Calculated properties

## reaction Al(CH3CH(CH2)CH3)(acac)* → Al(acac)* + CH3CH(CH2)CH3* on Al-terminated θ-CuAl2(001), acac: acetylacetonate
harmonic transition-state theory on optB88-vdW//rev-vdW-DF2 results
remark: the same calculation in rev-vdW-DF2 missed its lab check on barriers
log10 of the forward rate constant in s⁻¹ (200 °C): -2.0
log10 of the forward rate constant in s⁻¹ (300 °C): 0.9
log10 of the forward rate constant in s⁻¹ (400 °C): 2.9

## the reaction CCCH2O* + O* → CCCHO* + OH* on Cu(111)
harmonic transition-state theory on r2SCAN+rVV10//rev-vdW-DF2 results
remark: the same calculation in rev-vdW-DF2 missed its lab check on barriers
log10 of the forward rate constant in s⁻¹ (200 °C, per site at unit coverages): 4.3
log10 of the forward rate constant in s⁻¹ (300 °C, per site at unit coverages): 5.8
log10 of the forward rate constant in s⁻¹ (400 °C, per site at unit coverages): 6.8
log10 of the backward rate constant in s⁻¹ (300 °C, per site at unit coverages): 1.8

## reaction cyclo[C(CH2CH3)CH2CH2CHCH]* → EtCpH* + H* on Rh(111), EtCpH: 1-ethylcyclopentadiene
harmonic transition-state theory on r2SCAN+rVV10//rev-vdW-DF2 results
remark: the same calculation in rev-vdW-DF2 missed its lab check on barriers; the slab's lower magnetic state isn't used
log10 of the forward rate constant in s⁻¹ (200 °C): 9.8
log10 of the forward rate constant in s⁻¹ (300 °C): 10.3
log10 of the forward rate constant in s⁻¹ (400 °C): 10.7
log10 of the backward rate constant in s⁻¹ (300 °C, per site at unit coverages): 5.7

## CHNH2* dissociation into NH2* and CH* on Ru(10-11)
harmonic transition-state theory on optB88-vdW//rev-vdW-DF2 results
remark: the same calculation in rev-vdW-DF2 missed its lab check on barriers
log10 of the forward rate constant in s⁻¹ (200 °C): 4.5
log10 of the forward rate constant in s⁻¹ (300 °C): 6.0
log10 of the forward rate constant in s⁻¹ (400 °C): 7.1
log10 of the backward rate constant in s⁻¹ (300 °C, per site at unit coverages): -5.7

## SiH2F2* → SiH2F* + F* on Ir(211)
harmonic transition-state theory on rev-vdW-DF2 results
remark: this method missed its lab check on barriers; it probably has a faster way to split
log10 of the forward rate constant in s⁻¹ (200 °C): 5.0
log10 of the forward rate constant in s⁻¹ (300 °C): 6.1
log10 of the forward rate constant in s⁻¹ (400 °C): 7.0
log10 of the reaction probability per collision from the gas (300 °C): -6.4

## elementary step Al(N(CH3)2)F* → N(CH3)2* + AlF* over IrAl(110) (Al/Ir-terminated)
harmonic transition-state theory on optB88-vdW//rev-vdW-DF2 results
remark: the same calculation in rev-vdW-DF2 missed its lab check on barriers
log10 of the forward rate constant in s⁻¹ (200 °C): 3.7
log10 of the forward rate constant in s⁻¹ (300 °C): 5.2
log10 of the forward rate constant in s⁻¹ (400 °C): 6.3
log10 of the backward rate constant in s⁻¹ (300 °C, per site at unit coverages): 10.2

## elementary step AlHI* → AlH* + I* at the Al/Co-terminated (110) surface of CoAl
harmonic transition-state theory on RPBE//rev-vdW-DF2 results
log10 of the forward rate constant in s⁻¹ (200 °C): 3.7
log10 of the forward rate constant in s⁻¹ (300 °C): 5.2
log10 of the forward rate constant in s⁻¹ (400 °C): 6.2
log10 of the backward rate constant in s⁻¹ (300 °C, per site at unit coverages): 6.9

## CH3CH2CH3_ad → CH3CH2CH2_ad + H_ad on δ-Ni2Si (100) (Ni-terminated, axes b < a < c)
harmonic transition-state theory on r2SCAN+rVV10//rev-vdW-DF2 results
remark: the same calculation in rev-vdW-DF2 missed its lab check on barriers
log10 of the forward rate constant in s⁻¹ (200 °C): 4.8
log10 of the forward rate constant in s⁻¹ (300 °C): 6.2
log10 of the forward rate constant in s⁻¹ (400 °C): 7.2
log10 of the backward rate constant in s⁻¹ (300 °C, per site at unit coverages): 9.2
log10 of the reaction probability per collision from the gas (300 °C): -3.8

## the reaction TiCl4* → TiCl3* + Cl* on Al-terminated Al3Ti(110)
harmonic transition-state theory on r2SCAN+rVV10//rev-vdW-DF2 results
remark: the same calculation in rev-vdW-DF2 missed its lab check on barriers; may include the slab's own magnetism
log10 of the forward rate constant in s⁻¹ (200 °C): 8.0
log10 of the forward rate constant in s⁻¹ (300 °C): 9.0
log10 of the forward rate constant in s⁻¹ (400 °C): 9.6
log10 of the backward rate constant in s⁻¹ (300 °C, per site at unit coverages): 10.7
log10 of the reaction probability per collision from the gas (300 °C): 0.0

## elementary step *OH → *H + *O on Ni(111)
harmonic transition-state theory on rev-vdW-DF2 results
remark: this method missed its lab check on barriers
log10 of the forward rate constant in s⁻¹ (200 °C): 4.0
log10 of the forward rate constant in s⁻¹ (300 °C): 5.6
log10 of the forward rate constant in s⁻¹ (400 °C): 6.8
log10 of the backward rate constant in s⁻¹ (300 °C, per site at unit coverages): 3.3

## HfI2* + H* → HfI* + HI* on the Si-terminated HfSi(210) surface (b < c < a)
harmonic transition-state theory on rev-vdW-DF2 results
remark: this method missed its lab check on barriers; the saddle is only one stage's, and another may be higher; DFT didn't follow the whole path
log10 of the forward rate constant in s⁻¹ (200 °C, per site at unit coverages): -15.7
log10 of the forward rate constant in s⁻¹ (300 °C, per site at unit coverages): -10.7
log10 of the forward rate constant in s⁻¹ (400 °C, per site at unit coverages): -7.2
log10 of the backward rate constant in s⁻¹ (300 °C, per site at unit coverages): 9.0

## SiHI* → SiI* + H* on the Si-terminated NiSi2(111) surface
harmonic transition-state theory on optB88-vdW//rev-vdW-DF2 results
remark: the same calculation in rev-vdW-DF2 missed its lab check on barriers
log10 of the forward rate constant in s⁻¹ (200 °C): 10.2
log10 of the forward rate constant in s⁻¹ (300 °C): 10.7
log10 of the forward rate constant in s⁻¹ (400 °C): 11.0
log10 of the backward rate constant in s⁻¹ (300 °C, per site at unit coverages): 8.4